Simulation summary

Calculations on In2Ga3AlSb2As4 in Cm with DFT-PBEsol yield an enthalpy of mixing ΔH_mix from the Cm end members In2Ga3AlAs6 and In2Ga3AlSb6 of 12.66 meV per atom. With DFT-HSE06, we obtain for In2Ga3AlSbAs5 in #8 (remark: doubtful: it includes the strain energy of another functional's geometry) an enthalpy of mixing ΔH_mix from the Cm end members In2Ga3AlAs6 and In2Ga3AlSb6 of 30.43 meV per atom. With DFT-PBEsol, we obtain for In2Ga3AlSb5As in #8 an enthalpy of mixing ΔH_mix from the Cm end members In2Ga3AlAs6 and In2Ga3AlSb6 of 17.03 meV per atom.